## tetragonal ZnNi2Sc3 (space group #123), +2.4% equibiaxial strain in (100), other strain components zero
WC results
density of states within about 0.2 eV of the Fermi level: 0.712 states/eV per atom

## monoclinic AgAu5 (space group #10)
hybrid DFT (HSE06) results
density of states within about 0.4 eV of the Fermi level: 0.241 states/eV per atom

## tetragonal PdTi2Zr (space group #123)
MS-B86bl results
density of states within about 0.2 eV of the Fermi level: 0.979 states/eV per atom
mean Fermi velocity: 2.778 10⁵ m/s

## monoclinic CuMnNi2 (space group #15)
PET-OMat-S (machine-learned potential) results
remark: not the ground state; doubtful: the cell and its end members may not have kept one structure
energy of mixing from NiCu and NiMn in the Pmmn structure: -4.463 meV/atom